Relaxed structures from a DFT study of interstitial Cu in YAl3N4 (Cm)

They can include metastable forms and reference structures, such as a clean host or a free molecule. Learned potentials proposed many of the starting structures, and made any amorphous part.

A periodic cell (Al27CuN36Y9, net moment 1 μB), relaxed in HSE06 with forces of up to 0.14 eV/Å left:
73
Lattice="0 -9.8123 0 9.1326 0 5.0285 -8.6343 -4.9061 5.0669" pbc="T T T"
Y 0.066 -6.557 0.066
N -0.092 -8.299 1.295
N -0.039 -4.831 1.311
N 0.109 -1.637 1.402
Al 1.682 -4.894 2.028
Al 1.58 -8.268 2.058
Al 1.818 -1.65 2.124
Al -1.445 -8.219 2.51
Al -1.411 -4.885 2.511
Al -1.373 -1.643 2.516
N 4.855 -8.1 3.387
N -1.239 -6.552 3.437
N 4.7 -1.618 3.433
N -1.336 -9.825 3.542
N 4.939 -4.847 3.501
N -1.296 -3.279 3.526
N -4.739 -9.826 3.919
N 1.205 -8.196 3.92
N 1.262 -4.924 3.898
N -4.712 -3.272 3.928
N 1.238 -11.45 3.984
N -4.628 -6.544 3.968
N 7.188 -6.513 4.05
Al -5.626 -11.46 4.41
Al 0.37 -6.546 4.449
Al 0.327 -9.807 4.507
Al -5.526 -8.169 4.467
Al -5.529 -4.917 4.475
Al 0.363 -3.3 4.479
Al 6.313 -1.615 4.478
Al 6.393 -8.234 4.617
Al 6.435 -4.758 4.679
Y 3.21 -8.17 4.909
Y 3.251 -4.93 4.909
Y 3.183 -1.644 5.042
Y -8.582 -8.124 5.053
Y -2.699 -6.54 5.053
Y -2.794 -12.968 5.158
Y -2.854 -9.908 5.161
N -6.451 -11.468 6.22
N 3.398 -9.768 6.292
N 3.338 -6.551 6.29
N 3.397 -3.333 6.302
N -1.962 -11.411 6.386
N -2.548 -8.192 6.387
N -2.558 -4.881 6.375
N 0.283 -9.691 6.503
N 5.974 -8.181 6.544
N 0.094 -6.532 6.49
N -5.865 -4.911 6.547
N 0.268 -3.385 6.483
N 6.013 -1.635 6.508
N -5.842 -8.209 6.55
N 6.002 -4.893 6.576
Cu -4.903 -12.042 7.082
Al -0.311 -11.441 7.094
Al 5.043 -9.818 7.125
Al -0.827 -8.171 7.126
Al 5.013 -6.541 7.122
Al -0.842 -4.895 7.111
Al 5.046 -3.273 7.137
Al 1.882 -6.543 7.438
Al 1.957 -3.369 7.446
Al 1.97 -9.729 7.454
Al -3.999 -8.174 7.531
Al -4.014 -4.905 7.505
Al -2.895 -11.326 7.911
N 1.838 -11.459 8.297
N 2.03 -8.137 8.466
N 2.02 -4.95 8.475
N -1.365 -8.097 9.033
N -1.435 -4.904 9.007
Y 0.49 -4.99 10.049

A periodic cell (Al27CuN36Y9, charge -1), relaxed in HSE06 with forces of up to 0.14 eV/Å left:
73
Lattice="0 -9.8123 0 9.1326 0 5.0285 -8.6343 -4.9061 5.0669" pbc="T T T"
Y 0.079 -3.273 0.045
N 0.194 -4.982 1.331
N 0.193 -1.566 1.331
N 0.037 -8.18 1.446
N 2.817 -3.272 1.556
Al 1.813 -4.956 2.241
Al 1.813 -1.59 2.24
N 2.766 -9.717 2.294
N 2.768 -6.641 2.298
Al -1.326 -4.944 2.428
Al -1.327 -1.604 2.428
Al -1.415 -8.181 2.548
Al 1.535 -8.179 2.518
Al 4.671 -9.775 2.62
Al 4.673 -6.589 2.62
N -1.228 -3.274 3.359
N -1.329 -9.857 3.514
N -1.327 -6.503 3.513
N 4.872 -4.89 3.46
N -4.384 -3.268 3.54
N 4.872 -1.661 3.461
N 4.96 -8.182 3.595
N -4.7 -9.835 3.84
N -4.698 -6.51 3.844
Al -5.5 -11.592 3.888
Al -5.501 -4.757 3.888
N 1.172 -11.466 4.059
N 1.172 -4.887 4.06
Al -5.559 -8.174 4.344
N 0.997 -8.178 4.262
Al 6.462 -4.932 4.451
Al 0.319 -3.271 4.478
Al 6.463 -1.611 4.451
Al 0.247 -9.858 4.607
Al 6.511 -8.178 4.566
Al 0.249 -6.495 4.607
Y 3.171 -8.174 4.838
Y 3.227 -4.966 4.904
Y 3.223 -1.577 4.902
Y -8.365 -11.527 5.041
Y -8.365 -4.833 5.043
Y -2.693 -3.275 5.007
Y -2.858 -9.854 5.088
Y -2.854 -6.508 5.088
Cu -5.67 -13.08 5.841
N 3.395 -3.271 6.179
N 3.361 -9.758 6.266
N 3.363 -6.598 6.272
N -2.603 -11.487 6.418
N -2.579 -8.182 6.358
N 6.098 -4.956 6.387
N -2.605 -4.876 6.419
N -0.012 -3.272 6.435
N 6.097 -1.587 6.387
N 6.067 -8.178 6.536
N 0.014 -6.533 6.55
N 0.016 -9.823 6.551
Al 5.204 -3.271 6.8
Al 5.073 -9.778 7.01
Al 5.074 -6.576 7.013
Al -0.888 -8.178 7.143
Al -0.875 -11.461 7.167
Al -0.875 -4.894 7.167
Al 1.786 -3.273 7.194
Al 1.829 -9.78 7.343
Al 1.828 -6.578 7.345
Al -3.977 -8.181 7.56
N 1.946 -11.468 8.149
N 1.944 -4.89 8.149
N 1.952 -8.179 8.416
N -1.315 -8.178 9.023
N -1.231 -11.459 9.058
N -1.23 -4.896 9.058

A periodic cell (Al27CuN36Y9, charge -2, net moment 1 μB), relaxed in HSE06 with forces of up to 0.11 eV/Å left:
73
Lattice="0 -9.8123 0 9.1326 0 5.0285 -8.6343 -4.9061 5.0669" pbc="T T T"
N 0.227 -4.938 1.367
N 0.223 -1.599 1.366
N 0.078 -8.174 1.465
Al 1.753 -4.912 2.437
N 2.777 -3.264 2.36
Al 1.757 -1.613 2.427
Al -1.408 -8.179 2.546
Al -1.305 -4.918 2.469
Al -1.307 -1.625 2.469
N 2.775 -9.756 2.564
Al 1.587 -8.157 2.551
N 2.774 -6.568 2.603
Al 4.701 -9.787 2.677
Al 4.696 -6.564 2.68
Al 4.671 -3.271 2.666
Al -5.447 -8.187 3.256
N -1.284 -3.269 3.423
N -1.399 -9.839 3.518
N -1.398 -6.515 3.517
N -4.467 -3.288 3.486
N -4.636 -9.821 3.631
N 5.021 -8.177 3.599
N -4.626 -6.558 3.622
N 4.994 -4.909 3.556
N 4.993 -1.628 3.554
Al -5.506 -11.538 3.816
Al -5.502 -4.856 3.792
N 1.031 -11.43 4.193
N 1.024 -4.91 4.2
N 0.946 -8.173 4.29
Al 6.579 -8.178 4.546
Al 6.573 -4.923 4.485
Al 6.574 -1.617 4.486
Al 0.16 -9.829 4.629
Al 0.16 -6.517 4.63
Al 0.237 -3.264 4.575
Y 3.175 -8.178 4.769
Y 3.193 -4.963 4.814
Y 3.195 -1.586 4.815
Y -2.811 -13.085 5.019
Y -8.285 -11.507 5.074
Y -2.96 -9.828 5.097
Y -8.36 -8.175 5.076
Y -2.959 -6.529 5.097
Y -8.28 -4.845 5.074
Cu -5.681 -13.129 5.73
N 3.389 -3.273 6.121
N 3.385 -9.757 6.237
N 3.388 -6.605 6.238
N -2.637 -11.471 6.417
N -2.651 -8.178 6.409
N -2.632 -4.884 6.417
N 6.176 -4.918 6.381
N 6.173 -1.634 6.383
N -0.076 -9.822 6.546
N 6.108 -8.185 6.469
N -0.077 -6.534 6.546
N -0.056 -3.268 6.495
Al 5.189 -3.277 6.765
Al 5.187 -9.872 6.865
Al 5.193 -6.498 6.86
Al -0.91 -11.465 7.177
Al 1.732 -9.838 7.208
Al -0.928 -8.177 7.164
Al 1.73 -6.531 7.207
Al -0.906 -4.886 7.177
Al 1.779 -3.275 7.159
N 1.922 -11.461 8.097
N 1.919 -4.905 8.09
N 1.886 -8.183 8.175
N -1.16 -11.459 9.077
N -1.184 -8.175 9.068
N -1.157 -4.892 9.077

A periodic cell (Al27CuN36Y9, charge -3), relaxed in HSE06:
73
Lattice="0 -9.8123 0 9.1326 0 5.0285 -8.6343 -4.9061 5.0669" pbc="T T T"
N 0.215 -8.172 1.403
N 0.175 -4.908 1.418
N 0.214 -1.648 1.396
N 2.794 -9.827 2.419
Al -1.315 -8.203 2.511
Al 1.734 -8.227 2.487
Al -1.329 -4.912 2.53
Al 1.713 -4.814 2.465
Al 1.75 -1.652 2.455
Al -1.319 -1.637 2.508
Al 4.7 -9.813 2.681
N 2.813 -3.251 2.721
Al 4.726 -3.276 2.684
N 2.836 -6.524 2.787
Al 4.874 -6.546 2.788
N -4.56 -9.867 3.443
N -1.375 -9.819 3.515
N -1.376 -6.566 3.498
N -4.561 -3.416 3.472
N -1.398 -3.264 3.515
N 5.043 -8.207 3.62
N -4.556 -6.586 3.595
N 5.075 -4.893 3.613
N 5.045 -1.629 3.562
Al -5.447 -11.525 3.723
Al -5.489 -8.274 3.937
N 0.985 -11.439 4.203
N 1.011 -8.19 4.227
N 0.958 -4.9 4.211
Al 6.639 -8.204 4.517
Al 6.642 -4.907 4.538
Al 6.622 -1.648 4.489
Al 0.178 -9.819 4.631
Al 0.18 -6.549 4.6
Al 0.163 -3.259 4.615
Y 3.179 -4.894 4.729
Y 3.202 -8.082 4.841
Y 3.185 -1.676 4.766
Y -3.02 -13.07 5.067
Y -8.254 -11.435 5.058
Y -3.022 -9.848 5.068
Y -8.253 -8.198 5.074
Y -2.938 -6.569 5.092
Y -8.267 -4.91 5.08
Cu -5.532 -11.421 6.014
N 3.393 -9.803 6.073
N 3.401 -3.316 6.177
N 3.431 -6.419 6.28
N -2.57 -11.455 6.439
N -2.608 -8.215 6.417
N 6.21 -8.218 6.391
N -2.642 -4.891 6.403
N 6.201 -4.944 6.422
N 6.2 -1.649 6.372
N -0.008 -9.82 6.543
N -0.061 -6.551 6.523
N -0.037 -3.285 6.534
Al 5.167 -9.834 6.764
Al 5.242 -3.268 6.779
Al 5.272 -6.634 6.862
Al -0.846 -11.447 7.165
Al 1.839 -9.821 7.17
Al -0.884 -8.21 7.165
Al 1.735 -6.584 7.212
Al -0.906 -4.907 7.152
Al 1.765 -3.275 7.184
N 1.939 -11.467 8.078
N 1.954 -8.197 8.103
Al 3.722 -5.013 8.107
N 1.909 -4.927 8.148
N -1.13 -11.463 9.07
N -1.118 -8.184 9.064
N -1.105 -4.918 9.067

A periodic cell (Al27CuN36Y9, charge +3), relaxed in DD-RSH-CAM with forces of up to 0.13 eV/Å left:
73
Lattice="0 -9.8123 0 9.1326 0 5.0285 -8.6343 -4.9061 5.0669" pbc="T T T"
N 0.189 -4.944 1.346
N 0.2 -1.64 1.349
N 0.162 -8.177 1.358
N 2.339 -6.583 1.76
Al 1.888 -1.66 2.101
Al 1.817 -4.804 2.218
Al 1.759 -8.341 2.262
Al -1.29 -8.161 2.518
Al -1.272 -4.941 2.498
Al -1.265 -1.63 2.469
N -1.187 -3.289 3.417
N -1.234 -9.811 3.462
N 4.819 -8.231 3.528
N -1.146 -6.542 3.478
N 4.803 -4.892 3.542
N 4.764 -1.655 3.452
N -4.603 -9.83 3.809
N -4.586 -13.021 3.941
N -4.598 -6.548 3.948
N 1.285 -1.638 3.974
N 1.298 -8.242 4.073
N 1.342 -4.87 4.051
Al -5.494 -8.215 4.382
Al -5.493 -4.929 4.434
Al 0.363 -9.83 4.509
Al 0.448 -6.544 4.531
Al 0.411 -3.273 4.473
Al 6.386 -1.644 4.457
Al 6.418 -8.283 4.559
Al 6.407 -4.808 4.567
Y 3.228 -1.633 4.989
Y -2.775 -9.875 5.058
Y -8.541 -8.174 5.079
Y 3.271 -8.209 5.08
Y -2.677 -6.581 5.068
Y -8.537 -4.93 5.075
Y 3.286 -4.815 5.125
Y -2.622 -3.295 5.079
Cu -5.383 -12.041 5.387
N -2.427 -11.484 6.399
N -2.569 -8.229 6.393
N 3.394 -6.525 6.351
N -2.549 -4.936 6.405
N 3.419 -9.913 6.479
N 0.082 -9.777 6.475
N 6.115 -8.132 6.498
N 0.114 -6.551 6.527
N 6.099 -4.915 6.525
N 0.098 -3.322 6.464
N 6.103 -1.621 6.507
N -5.793 -8.215 6.557
N -5.801 -4.906 6.567
N 3.46 -3.099 6.567
Al -0.697 -11.451 7.086
Al 5.262 -9.716 7.064
Al -0.874 -8.175 7.138
Al 5.095 -6.534 7.124
Al -0.852 -4.947 7.147
Al 5.275 -3.301 7.107
Al 1.742 -9.709 7.395
Al 1.767 -3.33 7.425
Al -4.007 -8.2 7.53
Al 1.886 -6.538 7.462
Al -3.993 -4.922 7.533
Al -3.255 -11.462 7.983
Al 3.613 -11.354 8.032
N 1.78 -11.422 8.251
N 2.006 -8.162 8.436
N 2.03 -4.9 8.444
N -1.498 -11.448 8.982
N -1.337 -8.166 9.038
N -1.331 -4.935 9.038
Y 0.53 -11.461 10.06

A periodic cell (Al27CuN36Y9, charge +3, net moment 2 μB), relaxed in DD-RSH-CAM with forces of up to 0.16 eV/Å left:
73
Lattice="0 -9.8123 0 9.1326 0 5.0285 -8.6343 -4.9061 5.0669" pbc="T T T"
N 0.166 -8.152 1.332
N 0.17 -4.937 1.327
N 0.208 -1.633 1.349
N 2.524 -6.523 1.756
Al 1.897 -1.633 2.083
Al 1.792 -8.253 2.208
Al 1.795 -4.818 2.208
Al -1.258 -8.156 2.501
Al -1.255 -4.946 2.491
Al -1.252 -1.64 2.462
N -1.206 -9.813 3.432
N -1.182 -3.286 3.413
N 4.754 -1.649 3.445
N -1.16 -6.545 3.496
N 4.796 -8.238 3.554
N 4.792 -4.879 3.552
N -4.579 -12.98 3.94
N -4.634 -9.998 3.959
N 1.321 -8.22 4.046
N -4.623 -6.568 3.963
N 1.33 -4.871 4.05
N 1.296 -1.634 3.963
Al -5.5 -4.897 4.449
Al 0.392 -9.82 4.466
Al -5.516 -8.236 4.462
Al 0.443 -6.546 4.533
Al 0.409 -3.272 4.458
Al 6.377 -1.645 4.45
Al 6.394 -8.302 4.571
Al 6.391 -4.807 4.569
Y 3.23 -1.644 4.969
Y -2.662 -9.824 5.068
Y 3.265 -8.256 5.114
Y -8.556 -8.168 5.085
Y -2.697 -6.567 5.07
Y -8.543 -4.916 5.082
Y 3.27 -4.851 5.125
Y -2.606 -3.317 5.069
Cu -5.068 -11.546 5.252
N -2.509 -11.477 6.385
N -2.566 -8.201 6.411
N 3.391 -6.558 6.355
N -2.56 -4.934 6.415
N 3.436 -9.975 6.543
N 0.06 -9.786 6.461
N -5.797 -8.204 6.547
N 6.092 -8.17 6.537
N 0.122 -6.556 6.54
N -5.794 -4.879 6.543
N 6.09 -4.938 6.53
N 0.057 -3.323 6.454
N 3.435 -3.122 6.545
N 6.098 -1.646 6.512
Al -0.746 -11.462 7.085
Al 5.279 -9.78 7.109
Al -0.873 -8.16 7.15
Al 5.085 -6.558 7.143
Al 5.276 -3.331 7.117
Al -0.867 -4.959 7.154
Al 1.719 -9.741 7.421
Al 1.724 -3.365 7.417
Al -4.016 -8.201 7.531
Al 1.897 -6.557 7.484
Al -4.013 -4.91 7.528
Al 3.559 -11.445 7.91
Al -3.297 -11.463 8
N 1.755 -11.464 8.251
N 2.019 -8.199 8.448
N 2.03 -4.913 8.44
N -1.532 -11.459 8.973
N -1.35 -8.166 9.039
N -1.341 -4.94 9.042
Y 0.49 -11.452 10.053

A periodic cell (Al27CuN36Y9, charge +2, net moment 1 μB), relaxed in DD-RSH-CAM with forces of up to 0.11 eV/Å left:
73
Lattice="0 -9.8123 0 9.1326 0 5.0285 -8.6343 -4.9061 5.0669" pbc="T T T"
N 0.128 -8.193 1.345
N 0.16 -4.926 1.33
N 0.193 -1.639 1.366
N 2.468 -6.57 1.845
Al 1.886 -1.653 2.104
Al 1.744 -8.282 2.238
Al 1.802 -4.842 2.198
Al -1.29 -8.167 2.511
Al -1.267 -4.931 2.488
Al -1.273 -1.626 2.477
N -1.193 -3.281 3.427
N 4.76 -1.656 3.448
N -1.251 -9.814 3.481
N 4.835 -8.236 3.537
N -1.167 -6.538 3.482
N 4.82 -4.889 3.544
N -4.605 -9.815 3.799
N -4.568 -13.016 3.917
N -4.608 -6.539 3.939
N 1.284 -11.448 3.983
N 1.322 -4.869 4.048
N 1.274 -8.237 4.067
Al -5.499 -8.21 4.379
Al -5.494 -4.907 4.417
Al 0.357 -9.827 4.508
Al 0.43 -6.542 4.524
Al 0.406 -3.271 4.471
Al 6.381 -1.644 4.454
Al 6.426 -8.281 4.564
Al 6.416 -4.814 4.567
Y -8.574 -11.462 5.049
Y 3.23 -1.628 4.993
Y -2.794 -9.882 5.066
Y -8.547 -8.165 5.081
Y 3.257 -8.211 5.053
Y -2.692 -6.584 5.064
Y -8.538 -4.936 5.078
Y 3.278 -4.826 5.098
Y -2.615 -3.303 5.082
Cu -5.262 -12.054 5.447
N 3.389 -6.53 6.337
N -2.413 -11.488 6.402
N -2.57 -8.231 6.391
N -2.551 -4.944 6.407
N 3.416 -9.902 6.461
N 0.088 -9.778 6.484
N 6.104 -8.132 6.498
N 0.111 -6.553 6.528
N 6.092 -4.916 6.521
N 0.097 -3.324 6.47
N 3.452 -3.122 6.534
N 6.093 -1.621 6.501
N -5.798 -8.21 6.557
N -5.806 -4.905 6.569
Al -0.696 -11.452 7.1
Al 5.241 -9.712 7.057
Al -0.874 -8.177 7.138
Al 5.09 -6.533 7.116
Al 5.26 -3.308 7.099
Al -0.854 -4.951 7.151
Al 1.758 -9.716 7.396
Al 1.774 -3.332 7.417
Al -4.012 -8.203 7.527
Al 1.888 -6.537 7.458
Al -4.003 -4.918 7.53
Al -3.268 -11.466 7.975
Al 3.627 -11.381 8.101
N 1.794 -11.428 8.247
N 2.008 -8.162 8.432
N 2.031 -4.899 8.435
N -1.483 -11.451 8.989
N -1.341 -8.161 9.034
N -1.331 -4.94 9.038

A periodic cell (Al27CuN36Y9, charge +1), relaxed in DD-RSH-CAM with forces of up to 0.13 eV/Å left:
73
Lattice="0 -9.8123 0 9.1326 0 5.0285 -8.6343 -4.9061 5.0669" pbc="T T T"
N -0.075 -8.279 1.275
N 0.002 -4.862 1.307
N 0.135 -1.636 1.385
Al 1.573 -8.296 2.046
Al 1.721 -4.906 2.022
Cu 3.692 -7.246 2.13
Al 1.837 -1.654 2.115
Al -1.425 -8.209 2.487
Al -1.377 -4.901 2.496
Al -1.348 -1.643 2.484
N 4.849 -8.111 3.434
N -1.236 -6.559 3.442
N 4.716 -1.617 3.443
N -1.277 -9.826 3.5
N 4.924 -4.818 3.543
N -1.246 -3.28 3.491
N -4.685 -9.837 3.949
N 1.236 -8.194 3.915
N 1.277 -4.931 3.897
N -4.672 -13.058 3.967
N -4.634 -6.54 3.966
N 7.189 -6.508 4.008
N 1.271 -1.641 3.975
Al -5.644 -11.449 4.356
Al 0.376 -6.548 4.444
Al 0.394 -3.296 4.448
Al 0.364 -9.815 4.474
Al -5.524 -8.178 4.457
Al -5.531 -4.903 4.469
Al 6.325 -1.615 4.478
Al 6.403 -8.249 4.62
Al 6.435 -4.722 4.692
Y 3.24 -4.921 4.946
Y 3.208 -8.174 4.966
Y 3.203 -1.651 5.048
Y -2.737 -13.023 5.083
Y -8.561 -11.459 5.097
Y -2.775 -9.829 5.095
Y -8.561 -8.137 5.059
Y -2.708 -6.534 5.056
N -6.334 -11.463 6.201
N 3.376 -9.785 6.324
N 3.348 -6.545 6.312
N 3.378 -3.322 6.335
N -2.263 -11.417 6.401
N -2.549 -8.172 6.401
N -2.564 -4.879 6.377
N 0.192 -9.744 6.486
N -5.83 -8.209 6.547
N 5.979 -8.186 6.539
N 0.104 -6.53 6.496
N -5.856 -4.905 6.549
N 0.184 -3.33 6.474
N 6.013 -1.633 6.508
N 6.015 -4.882 6.583
Al -0.531 -11.44 7.044
Al 5.037 -9.824 7.128
Al -0.838 -8.153 7.137
Al 5.021 -6.536 7.128
Al -0.854 -4.9 7.112
Al 5.04 -3.264 7.143
Al 1.91 -9.764 7.441
Al 1.905 -3.331 7.437
Al -4 -8.166 7.537
Al 1.894 -6.538 7.454
Al -3.998 -4.922 7.519
Al -2.973 -11.307 8.025
N 1.888 -11.453 8.323
N 2.027 -8.162 8.449
N 2.017 -4.922 8.464
N -1.348 -8.091 9.043
N -1.43 -4.905 9.005
Y 0.494 -4.994 10.039

A periodic cell (Al27CuN36Y9, net moment 1 μB), relaxed in DD-RSH-CAM:
73
Lattice="0 -9.8123 0 9.1326 0 5.0285 -8.6343 -4.9061 5.0669" pbc="T T T"
Y 0.059 -6.555 0.062
N -0.097 -8.295 1.295
N -0.044 -4.829 1.308
N 0.11 -1.634 1.396
Al 1.576 -8.257 2.049
Al 1.673 -4.895 2.026
Al 1.817 -1.646 2.12
Al -1.446 -8.218 2.509
Al -1.411 -4.881 2.509
Al -1.365 -1.639 2.513
N 4.86 -8.109 3.408
N -1.243 -6.549 3.439
N 4.709 -1.62 3.436
N -1.327 -9.824 3.541
N 4.933 -4.854 3.504
N -1.288 -3.274 3.523
N -4.734 -9.824 3.921
N 1.214 -8.19 3.912
N 1.261 -4.928 3.897
N -4.71 -3.274 3.927
N 1.245 -11.45 3.981
N -4.633 -6.543 3.967
N 7.175 -6.517 4.07
Al -5.622 -11.46 4.418
Al 0.366 -6.546 4.441
Al 0.335 -9.804 4.494
Al -5.527 -8.173 4.458
Al -5.529 -4.914 4.466
Al 0.368 -3.3 4.469
Al 6.319 -1.617 4.478
Al 6.394 -8.242 4.628
Al 6.428 -4.759 4.681
Y 3.209 -8.169 4.918
Y 3.246 -4.926 4.914
Y 3.188 -1.645 5.04
Y -8.582 -8.125 5.053
Y -2.705 -6.543 5.051
Y -2.789 -12.978 5.151
Y -2.847 -9.905 5.162
N -6.464 -11.466 6.219
N 3.393 -9.771 6.293
N 3.339 -6.548 6.292
N 3.395 -3.328 6.3
N -1.982 -11.42 6.403
N -2.547 -8.194 6.387
N -2.554 -4.883 6.373
N 0.28 -9.698 6.494
N -5.848 -8.208 6.55
N 0.093 -6.535 6.493
N 0.269 -3.38 6.478
N 6.01 -1.634 6.513
N 5.972 -8.185 6.551
N -5.866 -4.902 6.551
N 5.999 -4.889 6.578
Cu -4.892 -12.037 7.071
Al -0.321 -11.443 7.069
Al 5.035 -9.817 7.127
Al -0.83 -8.173 7.126
Al 5.01 -6.541 7.125
Al -0.842 -4.896 7.111
Al 5.04 -3.272 7.138
Al 1.887 -6.541 7.44
Al 1.957 -3.361 7.443
Al 1.965 -9.734 7.451
Al -3.99 -8.177 7.535
Al -3.998 -4.905 7.512
Al -2.892 -11.339 7.937
N 1.844 -11.456 8.301
N 2.028 -8.139 8.462
N 2.02 -4.945 8.471
N -1.366 -8.102 9.036
N -1.427 -4.909 9.011
Y 0.498 -4.984 10.05

A periodic cell (Al27CuN36Y9, charge -1), relaxed in DD-RSH-CAM with forces of up to 0.15 eV/Å left:
73
Lattice="0 -9.8123 0 9.1326 0 5.0285 -8.6343 -4.9061 5.0669" pbc="T T T"
N 0.193 -4.981 1.335
N 0.192 -1.567 1.336
N 0.05 -8.18 1.445
N 2.816 -3.272 1.591
N 2.767 -9.729 2.334
N 2.768 -6.63 2.34
Al 1.802 -4.955 2.261
Al 1.802 -1.592 2.259
Al -1.324 -4.942 2.434
Al -1.325 -1.602 2.434
Al -1.408 -8.179 2.541
Al 1.546 -8.179 2.52
Al 4.674 -9.779 2.628
Al 4.676 -6.581 2.627
N -1.237 -3.272 3.365
N -1.33 -9.851 3.513
N -1.329 -6.505 3.512
N 4.882 -4.887 3.468
N -4.393 -3.269 3.533
N 4.88 -1.66 3.469
N 4.96 -8.18 3.593
N -4.692 -9.835 3.823
N -4.689 -6.513 3.826
Al -5.493 -11.586 3.866
Al -5.494 -4.766 3.866
N 1.157 -11.47 4.073
N 1.158 -4.886 4.074
Al -5.553 -8.176 4.297
N 0.995 -8.178 4.26
Al 6.468 -4.929 4.453
Al 0.307 -3.272 4.485
Al 6.467 -1.615 4.453
Al 0.243 -9.854 4.607
Al 6.509 -8.179 4.556
Al 0.243 -6.502 4.606
Y 3.168 -8.176 4.831
Y 3.222 -4.963 4.895
Y 3.218 -1.581 4.893
Y -8.371 -11.521 5.045
Y -8.371 -4.84 5.046
Y -2.705 -3.275 5.008
Y -2.857 -9.848 5.086
Y -8.542 -8.18 5.114
Y -2.853 -6.514 5.087
Cu -5.65 -13.081 5.848
N 3.392 -3.273 6.169
N 3.359 -9.764 6.256
N 3.362 -6.595 6.26
N -2.609 -11.486 6.416
N -2.58 -8.182 6.36
N 6.1 -4.952 6.386
N -2.61 -4.878 6.417
N -0.013 -3.272 6.446
N 6.099 -1.591 6.387
N 6.069 -8.178 6.528
N 0.014 -9.825 6.552
N 0.012 -6.533 6.55
Al 5.2 -3.271 6.795
Al 5.074 -9.777 6.995
Al 5.076 -6.577 6.997
Al -0.89 -8.179 7.145
Al -0.882 -11.461 7.167
Al -0.882 -4.895 7.167
Al 1.789 -3.272 7.191
Al 1.83 -9.784 7.336
Al 1.829 -6.571 7.336
Al -3.97 -8.179 7.568
N 1.95 -11.467 8.153
N 1.948 -4.887 8.152
N 1.952 -8.177 8.402
N -1.303 -8.178 9.026
N -1.231 -11.46 9.055
N -1.231 -4.897 9.055

A periodic cell (Al27CuN36Y9, charge -2, net moment 1 μB), relaxed in DD-RSH-CAM with forces of up to 0.11 eV/Å left:
73
Lattice="0 -9.8123 0 9.1326 0 5.0285 -8.6343 -4.9061 5.0669" pbc="T T T"
N 0.231 -4.934 1.37
N 0.227 -1.604 1.369
N 0.092 -8.175 1.463
N 2.778 -3.264 2.39
Al 1.751 -1.616 2.442
Al -1.4 -8.178 2.539
Al -1.302 -4.916 2.471
Al 1.747 -4.91 2.452
Al -1.304 -1.624 2.47
N 2.774 -9.76 2.576
Al 1.588 -8.157 2.56
N 2.772 -6.565 2.616
Al 4.702 -9.789 2.68
Al 4.697 -6.56 2.682
Al 4.673 -3.27 2.671
Al -5.448 -8.187 3.233
N -1.288 -3.267 3.425
N -1.396 -9.835 3.514
N -1.395 -6.516 3.514
N -4.469 -3.289 3.482
N -4.627 -9.817 3.618
N 5.023 -8.176 3.596
N -4.616 -6.562 3.609
N 4.995 -4.909 3.559
N 4.994 -1.626 3.557
Al -5.499 -11.533 3.804
Al -5.494 -4.862 3.775
N 1.023 -11.431 4.2
N 1.016 -4.91 4.207
N 0.943 -8.173 4.29
Al 6.578 -8.178 4.537
Al 6.572 -4.924 4.484
Al 6.572 -1.617 4.484
Al 0.158 -9.827 4.63
Al 0.157 -6.519 4.631
Al 0.229 -3.265 4.578
Y 3.174 -8.178 4.764
Y 3.189 -4.963 4.813
Y 3.19 -1.588 4.814
Y -2.814 -13.085 5.017
Y -8.292 -11.502 5.076
Y -2.957 -9.826 5.092
Y -8.368 -8.175 5.072
Y -2.956 -6.531 5.092
Y -8.287 -4.851 5.075
Cu -5.667 -13.135 5.746
N 3.387 -3.273 6.118
N 3.383 -9.754 6.236
N 3.387 -6.609 6.237
N -2.64 -11.47 6.414
N -2.656 -8.178 6.408
N -2.636 -4.885 6.414
N 6.176 -4.917 6.38
N 6.173 -1.635 6.382
N -0.076 -9.821 6.548
N 6.115 -8.184 6.459
N -0.078 -6.535 6.548
N -0.054 -3.268 6.502
Al 5.187 -3.277 6.764
Al 5.189 -9.87 6.859
Al 5.195 -6.501 6.853
Al -0.914 -11.464 7.175
Al 1.732 -9.837 7.211
Al -0.934 -8.177 7.163
Al 1.73 -6.529 7.209
Al -0.91 -4.888 7.174
Al 1.783 -3.273 7.163
N 1.926 -11.459 8.102
N 1.924 -4.904 8.094
N 1.885 -8.181 8.176
N -1.159 -11.459 9.072
N -1.187 -8.176 9.064
N -1.156 -4.893 9.072
